DFT results

Q: What does ωB97M-V/SMD//B3LYP-D4 with no outer waters give for the neutral complex [ReO2F3(HF)] in water (distorted octahedral structure, 2S + 1 = 1)?
A: The smallest Wiberg bond order among the Re–F bonds is 0.55, the maximum Re–F Wiberg bond index is 0.64, the Wiberg bond order from Re to HF is 0.09, the smallest Re–O Wiberg index among the oxo groups is 1.75 and the highest Re–oxo Wiberg bond order is 1.82.